Computed values

alpha-cristobalite SiO2 (101) surface carrying 4.9 × 10¹⁴ single silanols/cm², band of the Si-O stretch of O bonded to La and Si (the lower in wavenumber of 2 such; one mode per cell) at the reacting site after the step La-O-H* + Hf(NMe2)4 → La-O-Hf(NMe2)3* + HNMe2 (earlier: LaCp3 binds at O-H and loses Cp as CpH, then H2O replaces the grafted group's Cp with OH, releasing CpH (twice)), 1.6 nm² surface cell by PBEsol (remark: not checked against measurements; another conformer than in r2SCAN+rVV10; other bonds also changed, which the equation doesn't show; the product may have lower forms) -> IR band intensity per simulation cell (electric field along the surface normal) 2.1 km/mol
adsorbate-free Si(100) with tilted dimers in a p(2×2) arrangement, band of the rock of CH3 bonded to Si (mixed with the antisymmetric Si-C stretch of CH3 bonded to Si; the 2nd highest in wavenumber of 3 such; one mode per cell) at the reacting site after the step SiMe3Cl → SiMe3* + Cl*, 1.2 nm² surface cell by r2SCAN+rVV10 (remark: not checked against measurements; the product may have lower forms) -> IR band intensity per simulation cell (electric field along the surface normal) 0.9 km/mol
pristine (0001) facet of alpha-Al2O3, band of the symmetric Si-C stretch of CH3 bonded to Si (mixed with the Al-O stretch of O bonded to three Al and Si; one mode per cell) at the reacting site after the step SiMe3(NMe2) → SiMe3* + NMe2*, 1.4 nm² surface cell by PBEsol (remark: not checked against measurements; other bonds also changed, which the equation doesn't show; the product may have lower forms) -> IR band intensity per simulation cell (electric field along the surface normal) 3.6 km/mol
β-Si3N4(10-10) with 4.5 NH2 and 4.5 NH per nm², band of the bend of NH bonded to Hf and Si (one mode per cell) at the reacting site after the step N-H* + Hf(NMe2)4 → N-Hf(NMe2)3* + HNMe2, 1.3 nm² cell by PBEsol (remark: not checked against measurements; the product may have lower forms; rough, from few k-points) -> absolute IR intensity A per cell (E ∥ surface, both directions summed) 100 km/mol